Calculated properties

At the r2SCAN level, HfZrAl (space group P6$_3$/mmc) shows a ΔE$_f$ of -0.3 eV atom⁻¹. At the r2SCAN level, CdGa$_4$P$_4$Te (space group R3m) shows a ΔE$_f$ of -0.4 eV atom⁻¹. According to BEEF-vdW, Pb3Ge5 (space group Pmm2) has a ΔE$_f$ of 0.2 eV atom⁻¹. At the r2SCAN+D3(BJ) level, CdHg$_2$S$_3$ (space group P3m1) (remark: doubtful: it includes the strain energy of another functional's geometry) shows a ΔE$_f$ of -0.4 eV atom⁻¹. At the PBEsol level, VRu$_3$O$_8$ (space group Immm) shows a ΔE$_f$ of -1.4 eV atom⁻¹. At the PET-MAD-S 1.6 (machine-learned potential) level, LaCu$_2$B$_2$C (space group I4/mmm) shows a ΔE$_f$ of -0.3 eV atom⁻¹. At the PBEsol level, TaSiC2 (space group P63mc) shows a ΔE$_f$ of 0.1 eV atom⁻¹. According to r2SCAN, Rh2PtCuAl4 (space group C222) has a ΔE$_f$ of -0.9 eV atom⁻¹. At the PBEsol level, BaPd$_2$Ga (space group R$\bar{3}$m) shows a ΔE$_f$ of -0.7 eV atom⁻¹. According to vdW-DF3-opt1, AlB$_2$N$_2$P (space group I$\bar{4}$m2) has a ΔE$_f$ of -0.7 eV atom⁻¹. At the RPA@r2SCAN level, NbRu (space group Pmmn) (remark: doubtful: it includes the strain energy of another functional's geometry) shows a ΔE$_f$ of 0.1 eV atom⁻¹. According to r2SCAN, Zn2OS (space group Cm) has a ΔE$_f$ of -1.2 eV atom⁻¹. According to SCAN+rVV10, ScPtRhZn (space group I-4m2) has a ΔE$_f$ of -1.0 eV atom⁻¹. At the r2SCAN level, Al$_3$Si (space group Pm$\bar{3}$m) shows a ΔE$_f$ of 0.2 eV atom⁻¹. At the PBEsol level, SrSc$_2$HfO$_6$ (space group P$\bar{3}$m1) shows a ΔE$_f$ of -3.4 eV atom⁻¹. At the SevenNet-0 (machine-learned potential) level, Al$_2$Si$_2$SO$_5$ (space group Cm) shows a ΔE$_f$ of -2.3 eV atom⁻¹.